Calculated properties

PBEsol run on rock-salt SnAs (Fm-3m) finished: lattice parameter along the a axis = 5.714 angstrom, density = 6.895 g cm⁻³, average nearest-neighbor distance ⟨dNN⟩ = 2.857 angstrom, mean nearest-neighbour (NN) distance of arsenic for a coordination number of 6 = 2.857 angstrom [expt.: a = 5.692 Å (cubic)]
PBE run on Cd2Zn2S3Se (Pm), indium at the cadmium position (In(Cd)) (next to 2 S and 2 Se), 25% In substitution finished: lattice parameter along the a axis = 6.862 angstrom, b-axis lattice constant = 4.050 angstrom, lattice constant c = 7.008 angstrom, average distance from the impurity site to the 4 nearest atoms = 2.644 angstrom, volumetric strain based on volume per atom = 1.836 %
PBEsol run on PbSnSTe (R3m), bismuth at the tin position (Bi(Sn)), 1 out of 7 finished: lattice parameter along the a axis = 4.332 angstrom, lattice constant c = 20.92 angstrom, average distance from the impurity site to the 6 nearest atoms = 3.009 angstrom, volumetric strain based on volume per atom = 0.403 %
r²SCAN run on body-centered cubic Ta, substitutional hafnium (Hf(Ta)), 6.25% Hf substitution finished: lattice parameter along the a axis = 3.322 angstrom, average distance from the impurity site to the 8 nearest atoms = 2.918 angstrom, volumetric strain based on volume per atom = 1.220 %
PBEsol run on Hf2TiCN2 (I4mm) finished: lattice parameter along the a axis = 3.155 angstrom, lattice constant c = 13.31 angstrom, density = 11.15 g cm⁻³, average nearest-neighbor distance ⟨dNN⟩ = 2.165 angstrom, mean nearest-neighbour (NN) distance of titanium for a coordination number of 6 = 2.211 angstrom
r²SCAN run on BaCd11 (I41/amd), mercury at the cadmium position (Hg(Cd)) (site 2 of 3), 1 out of 22 finished: lattice parameter along the a axis = 12.09 angstrom, lattice constant c = 7.782 angstrom, average distance from the impurity site to the 12 nearest atoms = 3.244 angstrom, volumetric strain based on volume per atom = 0.262 %
PBE+D3(BJ) run on Nb2W2S5Se3 (P3m1) finished: lattice parameter along the a axis = 3.269 angstrom, lattice constant c = 24.56 angstrom
r²SCAN run on Zr3VC4 (Pm-3m), molybdenum at the vanadium position (Mo(V)), 1 out of 4 finished: lattice parameter along the a axis = 4.602 angstrom, average distance from the impurity site to the 6 nearest atoms = 2.313 angstrom, volumetric strain based on volume per atom = 0.284 %
PBEsol run on WMoN (R3m) finished: lattice parameter along the a axis = 2.875 angstrom, lattice constant c = 14.91 angstrom, density = 13.71 g cm⁻³, average nearest-neighbor distance ⟨dNN⟩ = 2.141 angstrom, shortest interatomic distance d_min = 2.141 angstrom
PBE run on BaSrNb2O6 (P4/mmm) finished: lattice parameter along the a axis = 5.791 angstrom, lattice constant c = 4.083 angstrom
PBE run on Ti2MnOs (Fm-3m) finished: lattice parameter along the a axis = 6.094 angstrom, density = 10.01 g cm⁻³, average nearest-neighbor distance ⟨dNN⟩ = 2.639 angstrom, mean nearest-neighbour (NN) distance of osmium for a coordination number of 8 = 2.639 angstrom
PBE+D3(BJ) run on NbWSe3Te (P3m1) finished: lattice parameter along the a axis = 3.390 angstrom, lattice constant c = 13.00 angstrom